{"compound": "Al-substituted Pbca ZrO2 (antipolar orthorhombic), Al/(all cations) = 6.25%, compensating O vacancy site fraction = 1.56%", "system": "polar-phase (111) in-plane lattice, ε∥ = -2%, this phase in its lowest-energy epitaxial orientation, single quasirandom Zr30Al2O63 supercell", "method": "r2SCAN+rVV10", "remark": "not checked against measurements", "shortest cell edge in the pseudocubic setting [Å]": 5.010, "intermediate pseudocubic lattice parameter [Å]": 5.052, "longest pseudocubic lattice constant [Å]": 5.191}
{"compound": "t-Hf0.5Zr0.5O2:Mn (P42/nmc) with 9.38% Mn on the cation sublattice and 4.69% charge-compensating V_O on the O sublattice", "system": "fully relaxed, single Zr15Hf14Mn3O61 SQS", "method": "DFT-r2SCAN", "remark": "not checked against measurements; the tetragonal cell is distorted, and is tetragonal only on average; an electronic state is unsure", "shortest cell edge in the pseudocubic setting [Å]": 5.109, "intermediate pseudocubic lattice parameter [Å]": 5.116, "longest pseudocubic lattice constant [Å]": 5.118}
{"compound": "tetragonal (P42/nmc) ZrO2 with Y on 12.5% of the cation sites and compensating vacancies on 3.12% of the O sites", "system": "stress-free, one quasi-random Zr28Y4O62 cell", "method": "DFT (LDA)", "shortest cell edge in the pseudocubic setting [Å]": 5.066, "intermediate pseudocubic lattice parameter [Å]": 5.070, "longest pseudocubic lattice constant [Å]": 5.087}
{"compound": "t-ZrO2:Er (P42/nmc) with 6.25% Er on the cation sublattice and 1.56% charge-compensating V_O on the O sublattice", "system": "fully relaxed, single Zr30Er2O63 SQS", "method": "r2SCAN+rVV10", "remark": "not checked against measurements", "shortest cell edge in the pseudocubic setting [Å]": 5.096, "intermediate pseudocubic lattice parameter [Å]": 5.101, "longest pseudocubic lattice constant [Å]": 5.180}
{"compound": "polar o-ZrO2 with 3.12% of the cations replaced by Ca and 1.56% of the O sites left vacant as compensation", "system": "polar-phase (111) in-plane lattice, ε∥ = -2%, this phase in its lowest-energy epitaxial orientation, single quasirandom Zr31CaO63 supercell", "method": "DFT-r2SCAN", "remark": "not checked against measurements", "shortest cell edge in the pseudocubic setting [Å]": 5.044, "intermediate pseudocubic lattice parameter [Å]": 5.087, "longest pseudocubic lattice constant [Å]": 5.242}
{"compound": "baddeleyite-type (P21/c) Hf0.5Zr0.5O2 with 6.25% of O sites left empty and no charge compensation of the vacancies", "system": "fully relaxed, single Hf16Zr16O60 SQS", "method": "DFT (LDA)", "remark": "not checked against measurements", "shortest cell edge in the pseudocubic setting [Å]": 5.043, "intermediate pseudocubic lattice parameter [Å]": 5.168, "longest pseudocubic lattice constant [Å]": 5.175}
{"compound": "monoclinic (P21/c) ZrO2 with Ni on 3.12% of the cation sites and compensating vacancies on 1.56% of the O sites", "system": "stress-free, one quasi-random Zr31NiO63 cell", "method": "DFT-PBEsol", "remark": "not checked against measurements", "shortest cell edge in the pseudocubic setting [Å]": 5.133, "intermediate pseudocubic lattice parameter [Å]": 5.193, "longest pseudocubic lattice constant [Å]": 5.307}
{"compound": "t-ZrO2:Y (P42/nmc) with 6.25% Y on the cation sublattice and 1.56% charge-compensating V_O on the O sublattice", "system": "polar-phase (111) in-plane lattice, ε∥ = -3%, this phase in its lowest-energy epitaxial orientation, single quasirandom Zr30Y2O63 supercell", "method": "r2SCAN+rVV10", "remark": "not checked against measurements; the tetragonal cell is distorted, and is tetragonal only on average", "shortest cell edge in the pseudocubic setting [Å]": 5.080, "intermediate pseudocubic lattice parameter [Å]": 5.091, "longest pseudocubic lattice constant [Å]": 5.212}
{"compound": "monoclinic P21/c ZrO2 doped with 12.5% Ce on the cation sites", "system": "polar-phase (111) in-plane lattice, ε∥ = +2%, this phase in its lowest-energy epitaxial orientation, single quasirandom Zr28Ce4O64 supercell", "method": "DFT-r2SCAN", "remark": "not checked against measurements", "shortest cell edge in the pseudocubic setting [Å]": 5.050, "intermediate pseudocubic lattice parameter [Å]": 5.195, "longest pseudocubic lattice constant [Å]": 5.392}
{"compound": "monoclinic P21/c phase of HfO2 with 6.25 cat.% Sc, a compensating O-vacancy site fraction of 1.56% and an uncompensated one of 1.56%", "system": "fully relaxed, single Hf30Sc2O62 SQS", "method": "DFT-HSE06", "remark": "not checked against measurements", "shortest cell edge in the pseudocubic setting [Å]": 5.130, "intermediate pseudocubic lattice parameter [Å]": 5.164, "longest pseudocubic lattice constant [Å]": 5.295}
{"compound": "tetragonal (P42/nmc) ZrO2 with Gd on 12.5% of the cation sites, Ti on 6.25% of the cation sites and compensating vacancies on 3.12% of the O sites", "system": "stress-free, one quasi-random Zr26Gd4Ti2O62 cell", "method": "DFT (LDA)", "remark": "not checked against measurements", "shortest cell edge in the pseudocubic setting [Å]": 5.053, "intermediate pseudocubic lattice parameter [Å]": 5.083, "longest pseudocubic lattice constant [Å]": 5.088}
{"compound": "monoclinic P21/c HfO2 co-doped with Sc (12.5%) and Ta (12.5%) on the cation sublattice", "system": "fully relaxed, single Hf24Sc4Ta4O64 SQS", "method": "r2SCAN+rVV10", "remark": "not checked against measurements", "shortest cell edge in the pseudocubic setting [Å]": 5.067, "intermediate pseudocubic lattice parameter [Å]": 5.162, "longest pseudocubic lattice constant [Å]": 5.238}
{"compound": "monoclinic Hf0.5Zr0.5O2 (P21/c)", "system": "polar-phase (011) in-plane lattice, ε∥ = -1%, this phase in its lowest-energy epitaxial orientation, single quasirandom Hf16Zr16O64 supercell", "method": "DFT (LDA)", "remark": "not checked against measurements", "shortest cell edge in the pseudocubic setting [Å]": 5.075, "intermediate pseudocubic lattice parameter [Å]": 5.146, "longest pseudocubic lattice constant [Å]": 5.336}
{"compound": "monoclinic (P21/c) Hf0.5Zr0.5O2 with uncompensated vacancies on 4.69% of the O sites", "system": "stress-free, one quasi-random Hf16Zr16O61 cell", "method": "DFT-r2SCAN", "remark": "not checked against measurements", "shortest cell edge in the pseudocubic setting [Å]": 5.125, "intermediate pseudocubic lattice parameter [Å]": 5.209, "longest pseudocubic lattice constant [Å]": 5.279}
{"compound": "Ga-substituted Pbca Hf0.5Zr0.5O2 (antipolar orthorhombic), Ga/(all cations) = 6.25%, compensating O vacancy site fraction = 1.56%", "system": "fully relaxed, single Hf15Zr15Ga2O63 SQS", "method": "DFT-PBEsol", "remark": "not checked against measurements", "shortest cell edge in the pseudocubic setting [Å]": 4.998, "intermediate pseudocubic lattice parameter [Å]": 5.059, "longest pseudocubic lattice constant [Å]": 5.214}
{"compound": "monoclinic (P21/c) Hf0.5Zr0.5O2 with Gd on 6.25% of the cation sites and compensating vacancies on 1.56% of the O sites", "system": "clamped to the polar phase's (111) plane at +2% biaxial strain, in its own lowest orientation, one quasi-random Hf15Zr15Gd2O63 cell", "method": "DFT-r2SCAN", "remark": "not checked against measurements", "shortest cell edge in the pseudocubic setting [Å]": 5.005, "intermediate pseudocubic lattice parameter [Å]": 5.163, "longest pseudocubic lattice constant [Å]": 5.339}
{"compound": "In-substituted Pbca HfO2 (antipolar orthorhombic), In/(all cations) = 18.8%, compensating O vacancy site fraction = 4.69%", "system": "fully relaxed, single Hf26In6O61 SQS", "method": "DFT-r2SCAN", "remark": "not checked against measurements", "shortest cell edge in the pseudocubic setting [Å]": 5.057, "intermediate pseudocubic lattice parameter [Å]": 5.087, "longest pseudocubic lattice constant [Å]": 5.222}
{"compound": "t-ZrO2:Ba (P42/nmc) with 3.12% Ba on the cation sublattice and 1.56% charge-compensating V_O on the O sublattice", "system": "polar-phase (001) in-plane lattice, ε∥ = -3%, this phase in its lowest-energy epitaxial orientation, single quasirandom Zr31BaO63 supercell", "method": "DFT-r2SCAN", "remark": "not checked against measurements", "shortest cell edge in the pseudocubic setting [Å]": 4.922, "intermediate pseudocubic lattice parameter [Å]": 5.149, "longest pseudocubic lattice constant [Å]": 5.302}
{"compound": "tetragonal (P42/nmc) ZrO2 with N on 3.12% of the anion sites and F on 3.12% of the anion sites", "system": "stress-free, Zr32O60N2F2 cell", "method": "DFT (LDA)", "remark": "not checked against measurements", "shortest cell edge in the pseudocubic setting [Å]": 5.041, "intermediate pseudocubic lattice parameter [Å]": 5.041, "longest pseudocubic lattice constant [Å]": 5.119}
{"compound": "monoclinic (P21/c) Hf0.5Zr0.5O2 with La on 6.25% of the cation sites, Ga on 6.25% of the cation sites and compensating vacancies on 3.12% of the O sites", "system": "stress-free, one quasi-random Hf14Zr14La2Ga2O62 cell", "method": "r2SCAN+rVV10", "remark": "not checked against measurements", "shortest cell edge in the pseudocubic setting [Å]": 5.122, "intermediate pseudocubic lattice parameter [Å]": 5.200, "longest pseudocubic lattice constant [Å]": 5.287}
{"compound": "P42/nmc Al:HfO2 (12.5% Al on the cation sublattice, 3.12% compensating V_O on the O sublattice, dopants filling adjacent (010) cation planes in sequence, indexed in the polar-phase cell)", "system": "fully relaxed Hf28Al4O62 supercell", "method": "DFT-PBEsol", "remark": "not checked against measurements", "shortest cell edge in the pseudocubic setting [Å]": 5.005, "intermediate pseudocubic lattice parameter [Å]": 5.044, "longest pseudocubic lattice constant [Å]": 5.103}
{"compound": "antipolar orthorhombic (Pbca) ZrO2 with Ti on 6.25% of the cation sites", "system": "clamped to the polar phase's (111) plane at 0% biaxial strain, in its own lowest orientation, one quasi-random Zr30Ti2O64 cell", "method": "DFT-PBEsol", "remark": "not checked against measurements", "shortest cell edge in the pseudocubic setting [Å]": 5.010, "intermediate pseudocubic lattice parameter [Å]": 5.058, "longest pseudocubic lattice constant [Å]": 5.239}
{"compound": "monoclinic (P21/c) ZrO2 with Y on 3.12% of the cation sites and Ta on 3.12% of the cation sites", "system": "stress-free, one quasi-random Zr30YTaO64 cell", "method": "DFT-r2SCAN", "remark": "not checked against measurements", "shortest cell edge in the pseudocubic setting [Å]": 5.157, "intermediate pseudocubic lattice parameter [Å]": 5.227, "longest pseudocubic lattice constant [Å]": 5.332}
{"compound": "t-Hf0.5Zr0.5O2:Bi (P42/nmc) with 18.8% Bi on the cation sublattice and 4.69% charge-compensating V_O on the O sublattice", "system": "fully relaxed, single Hf13Zr13Bi6O61 SQS", "method": "DFT-HSE06", "remark": "not checked against measurements; the tetragonal cell is distorted, and is tetragonal only on average", "shortest cell edge in the pseudocubic setting [Å]": 5.176, "intermediate pseudocubic lattice parameter [Å]": 5.180, "longest pseudocubic lattice constant [Å]": 5.214}